Calculated properties

Task: estimate the r2SCAN+D3(BJ) result for intermetallic YPdZn (10-10) in No. 189 (12.5 Å film).
Answer: E_surf 1.71 J/m²

Q: What does PBEsol give for the iron aluminum silicide FeAl6Si2 in No. 189?
A: The compression modulus is 104 GPa.

Task: estimate the r2SCAN+rVV10 result for a Cr-for-Pt substitution (next to 6 Se) in ordered PtSSe0.75Te0.25 in No. 156 (1 in 12).
Answer: DOS within ~0.4 eV of E_F 0.166 states/eV per atom, spin polarisation near the Fermi level 9.02 %, total spin magnetic moment of the cell 2.867 μ_B and largest local magnetic moment (spin contribution) 3.019 μ_B

Q: What does r²SCAN give for a neutral Cr interstitial in AgCrTiS4 in P2/m (28-atom cell)?
A: The displacement d_max of the most displaced host atom is 0.130 Å.

Q: What does PBEsol give for a neutral missing Ge atom in lanthanum nickel germanide LaNiGe in No. 129 (24-atom cell, from the pure elements)?
A: The formation energy is 2.92 eV.

Q: What does PET-OMAD-S (machine-learned potential) give for a neutral missing C atom (site 3 of 3) in Sn3Si4C3 in No. 1 (30-atom cell, from the pure elements) (remark: doubtful: the cell isn't fully relaxed)?
A: The formation energy is -2.20 eV.

Task: estimate the rVV10 result for the (100) surface of BaMg2Ge2 in I4/mmm (6.9 Å film).
Answer: E_vac − E_F 3.68 eV

Task: estimate the r²SCAN result for Ruddlesden-Popper strontium orthotitanate (100) (9.7 Å film).
Answer: electron affinity (EA) 1.95 eV

Task: estimate the r²SCAN result for the (001) surface of ZrCo4Ge6 in I-42m (4.3 Å film).
Answer: DOS within ~0.2 eV of E_F 0.612 states/eV per atom

Q: What does LDA give for the (11-20) surface of IrCo in P-6m2 (5.3 Å film)?
A: The total magnetic moment per atom is 1.02 μ_B/atom.

Task: estimate the LDA result for intermetallic NiPt (001) in No. 141 (9.5 Å film).
Answer: DOS within ~0.2 eV of E_F 1.869 states/eV per atom, spin polarisation near the Fermi level -31.24 %, largest local magnetic moment (spin contribution) 0.672 μ_B, E_MCA (positive: easy axis, negative: easy plane) -0.656 meV per atom, E_MCA/A of the film (> 0 for easy axis) -7.870 mJ/m² and local orbital moment on the most magnetic species 0.009 μ_B

Q: What does HSE06 give for the zirconium copper arsenide Zr2CuAs4 in No. 115?
A: The DOS within ~0.4 eV of E_F is 0.187 states/eV per atom.

Q: What does HSE06 give for LiBa3SrBi3O12 in No. 166 (remark: doubtful: the cell and its end members may not have kept one structure)?
A: The ΔH_mix relative to LiBa4Bi3O12 (Im-3m) and LiSr4Bi3O12 (Im-3m) is 1.073 meV per atom.

Task: estimate the r2SCAN+SOC result for a neutral Mo vacancy (site 2 of 2) in Mo2ZnO4 in P-1 (42-atom cell).
Answer: DOS within ~0.4 eV of E_F 0.245 states/eV per atom

Task: estimate the HSE06 result for intermetallic Ta2VFe in No. 225 (remark: doubtful: it includes the strain energy of another functional's geometry).
Answer: formation energy from the elements 0.16 eV atom⁻¹

Task: estimate the HSE06 result for the (001) face of cesium beryllium fluoride CsBeF3 in No. 19 (6.5 Å film).
Answer: theoretical E_g 8.08 eV